Calculated properties

YTlSeTe (R3m), Sn_Y, 1 of 7 replaced by r2SCAN → a 4.293 Å, unit-cell edge length c 24.20 Å, ⟨d⟩ from the doped site to its 6 NNs 2.972 Å, relative change in mean atomic volume -0.420 %
TiGeO₄ (I4₁md) by r2SCAN → a 6.350 Å, unit-cell edge length c 5.874 Å
Sr₂Mg₄InGe₃ (P4̄m2) by r2SCAN → a 4.574 Å, unit-cell edge length c 11.64 Å
Sc₃InGaN₅ (Imm2), Ge_In, 1 of 5 replaced by r2SCAN → a 3.157 Å, lattice parameter b 4.516 Å, unit-cell edge length c 15.71 Å, ⟨d⟩ from the doped site to its 6 NNs 2.125 Å, relative change in mean atomic volume -0.701 %